Calculated properties

RPBE on r²SCAN+rVV10 geometries gives single Zr atom on free-standing ML 1T-PtSe₂ with a top-bottom Se vacancy pair at the shortest possible separation (remark: the same calculation in r2SCAN+rVV10 missed its lab check; at its deepest site the atom has taken the place of one Pt, which it pushed off; a lower state that displaces an atom of the sheet isn't counted) an Eb at the lowest-energy site, relative to the free atom (positive = bound) of 7.33 eV and an energy relative to an adatom on the pristine sheet at its deepest site of -4.04 eV. RPBE on rescaled r²SCAN geometries predicts that a pair of substitutional vanadium (replacing copper) and interstitial nitrogen atoms in copper (Cu) (space group Fm3̄m, no. 225) (108-site supercell, 4.08 Å apart, sharing 1 host neighbour, N beside 6 Cu) (remark: not checked against measurements; may not be converged with the k-mesh) has an Eb (positive if bound) of 0.023 eV. r²SCAN+rVV10 predicts that one Al atom on free-standing pristine monolayer 1H-WSe2, at 6% biaxial tension (remark: this method missed its lab check; at its deepest site the atom has taken the place of one W, which it pushed off) has an Eb at the lowest-energy site, relative to the free atom (positive = bound) of 2.78 eV and an adsorption energy at the most stable site relative to bulk Al, negative if more stable than the bulk of 0.95 eV. r²SCAN+rVV10 predicts that In on free-standing pristine graphene under +2% biaxial strain (tensile) (remark: this method missed its lab check; may not be converged) has an Eb at the lowest-energy site, relative to the free atom (positive = bound) of 1.13 eV, an ETS − E_free atom for penetration through the sheet of 10.29 eV, an adsorption energy at the most stable site relative to bulk In, negative if more stable than the bulk of 1.52 eV and a formation energy of the pass-through transition state, referenced to bulk In of 12.94 eV.